Task: estimate the a learned potential, harmonic, on a structure that the potential relaxed and DFT didn't result for tetragonal triberyllium diphosphide (Be3P2) (P4_2/nmc).
Answer: lowest optical phonon at Γ (negative if imaginary) by a learned potential 69 cm⁻¹, highest phonon at Γ without the LO shift by a learned potential 663 cm⁻¹, lowest phonon among the waves that double the cell (negative if imaginary) by a learned potential 87 cm⁻¹, most imaginary phonon (negative, or 0 if there is none) by a learned potential 0 cm⁻¹, top of the phonon spectrum by a learned potential 663 cm⁻¹ and mean phonon frequency by a learned potential 380 cm⁻¹

Q: What does DFT (PBE) give for cubic Y4Pt7Al6 (Im-3m)?
A: The energy of formation is -1.1 eV per atom.

Q: What does r2SCAN meta-GGA give for trigonal PbThF6 (P321)?
A: The calculated band gap is 4.9 eV.

Task: estimate the r2SCAN meta-GGA result for PbCdS2 (R-3m).
Answer: net moment 0.0 μB per atom

Q: What does HSE06 hybrid DFT give for tetragonal ordered Cs0.5Na0.5H (P4/nmm)?
A: The calculated least direct gap is 4.06 eV.

Q: What does r2SCAN meta-GGA give for hexagonal TiBeGe (P6_3/mmc)?
A: The density is 5.40 g/cm³, the energy above competing phases is 26 meV/atom, the cohesive energy is 4.58 eV/atom and the states at Fermi level is 0.22 per eV per atom.

Task: estimate the r2SCAN meta-GGA result for hexagonal KPtAs (P-6m2).
Answer: net moment 0.0 μB per atom

Q: What does r2SCAN meta-GGA give for tetragonal LaGaAl (I4_1md)?
A: The density is 5.31 g/cm³, the energy above competing phases is 17 meV/atom, the cohesive energy is 4.13 eV/atom and the states at Fermi level is 0.61 per eV per atom.